Simulation summary

We ran r2SCAN+rVV10 on Ag₂NbRbS₄ (space group No. 2) and found that its computed band-gap energy is 1.92 eV.

When F₄KTl (space group No. 88) is calculated with r2SCAN, the ion-clamped dielectric constant (r²SCAN) is 2.56.

When BaO₃Se (space group No. 198) is calculated with PBE, the mean atomic volume is 20.0 Å³/atom.

We ran r2SCAN on Li₂O₄Re (space group No. 109) and found that its spin polarisation of the current along its most favourable direction is 0.0 %, its maximum altermagnetic splitting ΔE_max is 0.00 eV, its mean altermagnetic spin-splitting energy ⟨ΔE⟩ is 0.000 eV and its energy gain of the most stable altermagnetic configuration over the lowest non-altermagnetic one is -34.5 meV per magnetic atom.

When KClO4·H2O (space group P1) is calculated with r2SCAN+rVV10, the formation energy is -0.85 eV per atom.

We ran r2SCAN on Heusler Ru₂SnTi and found that its calculated density is 10.01 g/cc, its E_hull (compound itself excluded from the hull) is -135 meV/atom and its E_coh is 5.76 eV per atom.

When SrEuZr2O6 (space group Imm2) is calculated with r2SCAN+U, with Eu²⁺ and U = 5 eV, the lowest-lying empty 4f level position calculated with r2SCAN + Hubbard U is 13.1 eV and the highest filled 4f level in r2SCAN+U is 2.1 eV.

When HfPtBe (space group P63/mmc) is calculated with r2SCAN, the magnetic moment is 0.00 Bohr magnetons per atom.